Calculated properties

r²SCAN predicts that LuBi2ReO8 (lutetium bismuth rhenium oxide) (Cm) has a ΔHf of -1.94 eV per atom.

r²SCAN+rVV10 gives Sr2GeSe4 (Ama2) a ΔHf of -1.51 eV per atom.

Experiment gives InTe (I4/mcm) a formation enthalpy of -17.2 kcal/mol (298 K). r²SCAN gives tetragonal indium(II) telluride a ΔHf of -0.39 eV per atom.

HSE predicts that strontium disulfide (I4/mcm) has a ΔHf of -1.52 eV per atom.

r²SCAN gives LuSiB3O8 (P21/c) a ΔHf of -2.95 eV per atom.

r²SCAN predicts that intermetallic Nb13Pt3 (Fm-3) has a ΔHf of -0.37 eV per atom.

r²SCAN+rVV10 gives Tl5S2I (P4/mbm) a ΔHf of -0.46 eV per atom.

r²SCAN predicts that LiMgGa4 (P-6m2) has a ΔHf of -0.23 eV per atom.

r²SCAN+rVV10 gives intermetallic CaMg2Bi2 (P-3m1) a ΔHf of -0.70 eV per atom.

In the lab, ZnCl2 (I-42d) shows a formation enthalpy of -415.3 kJ/mol (α, 298 K). r²SCAN predicts that α-zinc(II) chloride has a ΔHf of -1.38 eV per atom.

r²SCAN predicts that CaYNiH5 (calcium yttrium nickel hydride) (P21/m) has a ΔHf of -0.62 eV per atom.

r²SCAN predicts that strontium fluorotitanate (R-3) has a ΔHf of -3.93 eV per atom.